According to transition-state theory on r2SCAN+rVV10, the reaction O-[C3H9Si]* + Mo(NMe2)4 → O-Mo(NMe2)3* + [C3H9Si]NMe2 (Mo(NMe2)4 = tetrakis(dimethylamido)molybdenum) at a full inhibitor layer of (dimethylamino)trimethylsilane (bound by SiMe3(NMe2) + H* → SiC3H9* + C2H7N; 2.8 per nm²), less one molecule per cell, on amorphous SiO2 with 4.1 OH per nm² (1.45 nm² cell, gas at 10 Pa) (remark: not checked against measurements; from a constrained structure, not a true saddle; one patch of a glass that a learned potential made; the separated products may be too high; the slab has a lower form; with estimated vibrations) has a log10 of the site-normalized net reaction rate in s⁻¹ at 150 °C, with competing channels neglected of -23.9, a log10 of the site-normalized net reaction rate in s⁻¹ at 250 °C, with competing channels neglected of -20.3 and a log10 of the site-normalized net reaction rate in s⁻¹ at 350 °C, with competing channels neglected of -17.8.